Calculated properties

## vapor-phase oxidative addition (OA) step CuCl + SiH2Cl2 → Cu(SiH2Cl)Cl2
ωB97X-D3(BJ) results
remark: a species has a lower, rearranged form; an atom bridges the metal and another atom in the product; the path may end in a higher isomer of the product; a species is a high-lying triplet, not what would really form
Hirshfeld charge on the Cu in the product: 0.56 e